DFT results

r²SCAN+rVV10 predicts that C4H5N3S in P-1 has an electron effective mass at 19° from the b axis of 0.97 m₀, an electron mass 21° off the [10−1] direction of 3.7 m₀ and an electron mass 11° off the [101] direction of 8.4 m₀.

r2SCAN meta-GGA predicts that SrAg3Au8 in R3m has a ΔE$_f$ of -0.22 eV atom⁻¹.

r2SCAN meta-GGA gives Er$_2$Fe$_{12}$P$_7$ in Pm (remark: 4f moments left out) a volume scaling exponent of the magnetic moment of 2.27 and a bulk modulus of 122 GPa.

r2SCAN meta-GGA predicts that Zr$_2$PtGe in P2$_1$/m has a plasma frequency of 3.62 eV, an RMS Fermi velocity of 3.86 ×10⁵ m/s, a resistivity–mean free path product (ρλ) of 15.5 ×10⁻¹⁶ Ω m², a smallest principal plasma frequency of 2.88 eV, an ω$_p$,max of 4.11 eV and a best-axis ρλ of 12.2 ×10⁻¹⁶ Ω m².

r2SCAN meta-GGA predicts that dicobalt silicide (Co$_2$Si) in Pbcm has an average Bader volume of Co of 10.9 Å3 and an average Bader volume of Si of 10.9 Å3.

r²SCAN+U gives MnNpO4 in Cmmm an average Bader volume of Mn of 9.1 Å3, an average Bader volume of Np of 14.6 Å3 and an average Bader volume of O of 13.0 Å3.

r2SCAN meta-GGA predicts that Sc$_6$SbSe$_4$ in Cmcm has an avg. Bader charge (Sc) of 1.42 e, an avg. Bader charge (Sb) of -2.22 e and an avg. Bader charge (Se) of -1.58 e.

r2SCAN meta-GGA gives Li$_2$Mg$_3$H$_8$ in Cmce a H 1s electron count per atom (filled states) of 1.7 and a DOS-weighted average of E − E$_{VBM}$ over occupied H 1s states of -1.66 eV.

r²SCAN+rVV10 predicts that vanadium dioxyfluoride (VO$_2$F) in Pnma has a minimum vanadium–oxygen bond distance d$_{min}$ of 1.57 Å and a minimum vanadium–fluorine bond distance d$_{min}$ of 1.73 Å.

r2SCAN meta-GGA predicts that Pt4AuP in C2/c has a Pt 5d electron count per atom (filled states) of 9.0, an E$_F$-referenced center of mass of the occupied Pt 5d partial DOS of -3.29 eV, an Au 5d electron count per atom (filled states) of 9.7, an E$_F$-referenced center of mass of the occupied Au 5d partial DOS of -4.02 eV, a P 3p electron count per atom (filled states) of 3.3 and an E$_F$-referenced center of mass of the occupied P 3p partial DOS of -6.27 eV.

r²SCAN+rVV10 gives RbAgThCl$_6$ in P-31c an average Bader volume of Rb of 28.7 Å3, an average Bader volume of Ag of 19.4 Å3, an average Bader volume of Th of 20.1 Å3 and an average Bader volume of Cl of 34.6 Å3.

r2SCAN meta-GGA predicts that Sc3Cu2Zn7 in R-3m has a shear modulus of elasticity of 53.3 GPa, an elastic modulus of 136 GPa, a Poisson's ratio (μ) of 0.28, a density ρ of 6.37 g cm⁻³, a bulk modulus of 100 GPa and a universal elastic anisotropy index of 0.03.